DFT results

- A-type La2O3, Ni replacing La (Ni_La), charge -2, spin 1/2, about C1 symmetry, nucleus: La with 7 O at 2.37 to 2.72 Å and 1 Ni at 3.02 Å, 3.02 Å from the atom with the most spin: HSE06 (remark: hardly checked against measurements for such a metal; the isotropic part lacks core polarization) isotropic hyperfine constant a_iso of ¹³⁹La -5.76 MHz, anisotropic ¹³⁹La hyperfine coupling constant b (A∥ = a + 2b) -0.66 MHz